Computed values

PBE0-D3(BJ)//ωB97X-D3(BJ) run on gas-phase negative ion formation via e⁻ + InH(NH2) → In(NH2) + H⁻ (remark: not checked against measurements) finished: Eth (thermochemical, 0 K) = 0.47 eV
CCSD(T)//ωB97X-D3(BJ) run on F-atom loss on electron ionization of gaseous SbF2Br (products: SbFBr⁺ + F + 2 e⁻) (remark: not checked against measurements) finished: Eth (thermochemical, 0 K) = 13.10 eV
PBE0-D3(BJ)//ωB97X-D3(BJ) run on the gas-phase dissociative electron attachment e⁻ + Mo(C2H4)(CO) → Mo(C2H4)⁻ + CO (remark: not checked against measurements; a ground state's spin is unsure) finished: Eth (thermochemical, 0 K) = 0.95 eV
B2GP-PLYP-D3(BJ)//ωB97X-D3(BJ) run on gas-phase dissociative ionization e⁻ + BH2(OMe) → BH(OMe)⁺ + H + 2 e⁻ (remark: not checked against measurements) finished: Eth (thermochemical, 0 K) = 10.63 eV
CCSD(T)//ωB97X-D3(BJ) run on the gas-phase ion-pair formation e⁻ + AlMe(vinyl) → AlMe⁺ + C2H3⁻ + e⁻ (remark: not checked against measurements) finished: Eth (thermochemical, 0 K) = 9.38 eV
ωB97M-V//ωB97X-D3(BJ) run on gas-phase ion-pair formation e⁻ + AlMe2(nBu) → AlMe(nBu)⁺ + CH3⁻ + e⁻ (remark: not checked against measurements) finished: Eth (thermochemical, 0 K) = 9.09 eV
B2GP-PLYP-D3(BJ)//ωB97X-D3(BJ) run on dissociative ionization of gaseous TiCl4(NH3) into TiCl3(NH3) + Cl⁺ + 2 e⁻ by electron impact (remark: not checked against measurements) finished: Eth (thermochemical, 0 K) = 16.27 eV
PBE0-D3(BJ)//ωB97X-D3(BJ) run on gas-phase dissociative electron attachment e⁻ + Zr(allyl)Cl3 → ZrCl3⁻ + allyl (remark: not checked against measurements; a ground state's spin is unsure) finished: Eth (thermochemical, 0 K) = 1.39 eV
PBE0-D3(BJ)//ωB97X-D3(BJ) run on the gas-phase dissociative ionization e⁻ + Ir(Me-amd)(CO) → Ir(CO) + Me-amd⁺ (rearranged) + 2 e⁻, Me-amd: N,N'-dimethylacetamidinato (remark: not checked against measurements) finished: Eth (thermochemical, 0 K) = 11.70 eV
CCSD(T)//ωB97X-D3(BJ) run on dissociative ionization of gaseous GaClI2 into GaClI + I⁺ + 2 e⁻ by electron impact (remark: not checked against measurements) finished: Eth (thermochemical, 0 K) = 13.08 eV
B2GP-PLYP-D3(BJ)//ωB97X-D3(BJ) run on the gas-phase dissociative electron attachment e⁻ + ZrCl(NMe2)2 → Zr(NMe2)2 + Cl⁻ (remark: not checked against measurements; a ground state's spin is unsure) finished: Eth (thermochemical, 0 K) = 2.04 eV
r2SCAN-D4//ωB97X-D3(BJ) run on gas-phase dissociative ionization e⁻ + HfCl(OMe) → HfCl⁺ + OCH3 + 2 e⁻ (remark: not checked against measurements; the spin-orbit correction may lower a closed shell slightly too much) finished: Eth (thermochemical, 0 K) = 12.11 eV
r2SCAN-D4//ωB97X-D3(BJ) run on the gas-phase dissociative electron attachment e⁻ + Se(NCO)2 → Se(NCO)⁻ + NCO (remark: not checked against measurements) finished: Eth (thermochemical, 0 K) = -0.07 eV
PBE0-D3(BJ)//ωB97X-D3(BJ) run on gas-phase dissociative electron attachment e⁻ + AsH2(NHtBu) → AsH2 + NHtBu⁻ (remark: not checked against measurements) finished: Eth (thermochemical, 0 K) = 1.83 eV
PBE0-D3(BJ)//ωB97X-D3(BJ) run on the gas-phase dissociative electron attachment e⁻ + Zr(NEt2)4 → Zr(NEt2)3 + NEt2⁻ (remark: not checked against measurements) finished: Eth (thermochemical, 0 K) = 3.06 eV
PBE0-D3(BJ)//ωB97X-D3(BJ) run on the gas-phase dissociative electron attachment e⁻ + Mo(NtBu)2Me → Mo(NtBu)2 + CH3⁻ (remark: not checked against measurements; a ground state's spin is unsure) finished: Eth (thermochemical, 0 K) = 2.98 eV
ωB97M-V//ωB97X-D3(BJ) run on gas-phase dissociative electron attachment e⁻ + GaH2(SiMe3) → GaH2⁻ + SiMe3 (remark: not checked against measurements) finished: Eth (thermochemical, 0 K) = 1.80 eV
B2GP-PLYP-D3(BJ)//ωB97X-D3(BJ) run on the gas-phase ion-pair formation e⁻ + GaCl2(dmp) → GaCl(dmp)⁺ + Cl⁻ + e⁻, dmp: 3-dimethylaminopropyl (remark: not checked against measurements) finished: Eth (thermochemical, 0 K) = 6.67 eV
ωB97M-V//ωB97X-D3(BJ) run on gas-phase H2O⁺ formation via e⁻ + GaCl3(OH2) → GaCl3 + H2O⁺ + 2e⁻ (remark: not checked against measurements) finished: Eth (thermochemical, 0 K) = 13.28 eV
PBE0-D3(BJ)//ωB97X-D3(BJ) run on gas-phase ion-pair formation e⁻ + ZnMe(OMe) → ZnMe⁺ + OCH3⁻ + e⁻ (remark: not checked against measurements) finished: Eth (thermochemical, 0 K) = 9.43 eV
PBE0-D3(BJ)//ωB97X-D3(BJ) run on gas-phase dissociative ionization e⁻ + 4-MeC6H4NH2 → C7H8N⁺ (SMILES Cc1ccc([NH])cc1) + H + 2 e⁻, parent molecule: 4-methylaniline finished: Eth (thermochemical, 0 K) = 11.38 eV
B2GP-PLYP-D3(BJ)//ωB97X-D3(BJ) run on gas-phase dissociative ionization e⁻ + thd → (CH3)3CCCHC(O)C(CH3)3⁺ + O + 2 e⁻, parent molecule: the neutral radical of the 2,2,6,6-tetramethyl-3,5-heptanedionato ligand (remark: not checked against measurements) finished: Eth (thermochemical, 0 K) = 12.09 eV
PBE0-D3(BJ)//ωB97X-D3(BJ) run on F-atom loss on electron ionization of gaseous C2F5 (products: CF3CF⁺ + F + 2 e⁻), parent molecule: pentafluoroethyl radical (remark: not checked against measurements) finished: Eth (thermochemical, 0 K) = 15.16 eV
CCSD(T)//ωB97X-D3(BJ) run on gas-phase dissociative ionization e⁻ + Si(vinyl)F → Si(vinyl) + F⁺ + 2 e⁻ (remark: not checked against measurements) finished: Eth (thermochemical, 0 K) = 23.62 eV
CCSD(T)//ωB97X-D3(BJ) run on gas-phase dissociative electron attachment e⁻ + C5Me5 → C9H12 (SMILES CC1=C(C)C(C)=C(C)[C]1) + CH3⁻, parent molecule: pentamethylcyclopentadienyl radical (remark: not checked against measurements) finished: Eth (thermochemical, 0 K) = 4.41 eV
CCSD(T)//ωB97X-D3(BJ) run on the gas-phase dissociative electron attachment e⁻ + InHF → InF + H⁻ (remark: not checked against measurements) finished: Eth (thermochemical, 0 K) = -0.09 eV
ωB97M-V//ωB97X-D3(BJ) run on the gas-phase dissociative ionization e⁻ + GeHBr2 → GeBr2⁺ + H + 2 e⁻ (remark: not checked against measurements) finished: Eth (thermochemical, 0 K) = 10.95 eV
ωB97M-V//ωB97X-D3(BJ) run on capture of a free electron by vapor-phase TiF(OH) with dissociation to TiF⁻ + OH (remark: not checked against measurements) finished: Eth (thermochemical, 0 K) = 4.23 eV
r2SCAN-D4//ωB97X-D3(BJ) run on gas-phase dissociative ionization e⁻ + SiMe2(NC4H8) → SiMe2 + NC4H8⁺ (rearranged) + 2 e⁻, ligand: pyrrolidino (remark: not checked against measurements) finished: Eth (thermochemical, 0 K) = 8.33 eV
r2SCAN-D4//ωB97X-D3(BJ) run on gas-phase dissociative electron attachment e⁻ + AlH3(NMe3) → AlH2(NMe3) + H⁻ (remark: not checked against measurements) finished: Eth (thermochemical, 0 K) = 2.90 eV
r2SCAN-D4//ωB97X-D3(BJ) run on gas-phase dissociative ionization e⁻ + Mo(PMe3)2 → Mo(PMe3)⁺ + PMe3 + 2 e⁻ (remark: not checked against measurements) finished: Eth (thermochemical, 0 K) = 5.71 eV
CCSD(T)//ωB97X-D3(BJ) run on electron-impact fragmentation of PF2Br gas into the cation PF2⁺ and the atomic anion Br⁻ (remark: not checked against measurements) finished: Eth (thermochemical, 0 K) = 8.49 eV